1. TiNiSi2 (Pmn21, No. 31): LDA density of states within about 0.2 eV of the Fermi level 0.344 states/eV per atom
2. ordered ScTa0.5Nb0.5O4 (P2, No. 3): PBEsol formation energy -3.19 eV per atom
3. ordered AlAs0.5Sb0.5 (Cm, No. 8): LDA density of states within about 0.2 eV of the Fermi level 0.361 states/eV per atom
4. Pt3S2Se4 (P-3m1, No. 164), Bi dopant on a Pt site (Bi_Pt) (next to 6 Se), substitution level 1/12: PBE+D3(BJ) substitution energy 1.24 eV